Within HSE06 on r2SCAN geometries, an In atom (neighbours O at 2.09, 2.11, 2.14, 2.14 and 2.29 Å; nearest metal Ga at 3.08 Å; 3.05 Å from the defect) at an O vacancy with two H 3.0 Å away (charge +1; as H2; the missing O was bonded to 1 Ga and 2 Zn; the metals nearest to the vacant site are Ga at 1.8 Å, Zn at 2.6 Å, Zn at 2.8 Å, In at 3.1 Å and Ga at 3.7 Å) in low-density non-crystalline InGaZnO4 (mass density 4.75 g/cm³) (remark: not checked against measurements; a learned potential made the glass; the structure isn't a minimum in HSE06; this method's Ga and In couplings were 30 to 70% too small in two measured radicals; the isotropic part lacks core polarization; this form is never the stable one in HSE06) is found to have a Fermi contact term for ¹¹⁵In of -17.0 MHz, an A_min(¹¹⁵In) (hyperfine principal value of smallest magnitude) of -13.8 MHz, a second-strongest principal hyperfine coupling to the indium-115 nucleus of -17.8 MHz and a ¹¹⁵In hyperfine coupling tensor principal component (largest in magnitude) of -19.3 MHz.